Computed values

With DFT (r2SCAN), we obtain for ordered Mg0.25Cd0.75Se0.75Te0.25 in Pmm2 (+0.5% (001) biaxial strain) a calculated electronic band gap of 0.00 eV.

With hybrid DFT (HSE06), we obtain for RbBrCl2 in R-3m (+1% (0001) biaxial strain) a calculated electronic band gap of 3.78 eV.

Calculations on KPF6 in R-3 (+5.4% shear strain between [0001] and [11-20]) with HISS yield a calculated electronic band gap of 11.42 eV.

Calculations on Cd2Mg4Se3S3 in P1 with M06-SX yield a calculated electronic band gap of 3.23 eV.

Calculations on GaB2NP2 in P3m1 (lattice parameters set to GaB2NAs2 values) with hybrid DFT (HSE06) yield a calculated electronic band gap of 1.47 eV.

Calculations on ZnSnCl6 in P3 with hybrid DFT (HSE06) yield a calculated electronic band gap of 2.71 eV.

With PBEsol+DMFT, we obtain for MnRh2Ga in I4/mmm a calculated electronic band gap of 0.00 eV.

With hybrid DFT (HSE06), we obtain for Sr2TaNO3 in Immm (at 6 GPa) a calculated electronic band gap of 1.72 eV.

With HSE03, we obtain for an ultrathin sheet of ZrSiTe (εxx = +3%, other strain components zero, x ∥ shortest lattice vector) a calculated electronic band gap of 0.00 eV.

Calculations on RbCuMnTe2 in I-4m2 (uniaxial [001] strain of +2.4%) with PBEsol+DMFT yield a calculated electronic band gap of 1.61 eV.

Calculations on CsRbTeSe in P3m1 with hybrid DFT (HSE06) yield a calculated electronic band gap of 1.59 eV.

Calculations on ordered In0.75Al0.25P0.75As0.25 in Pm with HSE03 yield a calculated electronic band gap of 1.39 eV.

With DFT-PBEsol, we obtain for W3Co2Al3 in P-62m (-2.4% biaxial strain in the (11-20) plane) a calculated electronic band gap of 0.00 eV.

Calculations on Sc2Rh4TlAl in P4/mmm with hybrid DFT (HSE06) yield a calculated electronic band gap of 0.00 eV.

With hybrid DFT (HSE06), we obtain for SrYFe2O5 in P4/mmm a calculated electronic band gap of 0.00 eV.

Calculations on Zr2PtRu3Si4 in P-4m2 with HISS+SOC yield a calculated electronic band gap of 0.00 eV.

Calculations on WAs2 in C2/m (+2.4% (100) biaxial strain) with DFT (LDA) yield a calculated electronic band gap of 0.00 eV.

With PBEsol0, we obtain for BeP2 in P21/c (at 5 GPa) a calculated electronic band gap of 2.32 eV.

With RS-DDH, we obtain for SrLa2SnO6 in R-3 a calculated electronic band gap of 5.94 eV.

Calculations on Mn16GaGe in C2/m with hybrid DFT (HSE06) yield a calculated electronic band gap of 0.00 eV.

Calculations on C6H10Cl4N4Ni in P-1 with mTASK yield a calculated electronic band gap of 1.59 eV.

Calculations on RbAgC2 in P42/mmc with WC yield a calculated electronic band gap of 2.75 eV.

With MS2, we obtain for ZrTiN2 in C2/m (-1.5% uniaxial strain along [100]) a calculated electronic band gap of 0.00 eV.

With B3PW91, we obtain for YScCu2O4 in P-3m1 (-1.2% (0001) biaxial strain) a calculated electronic band gap of 4.17 eV.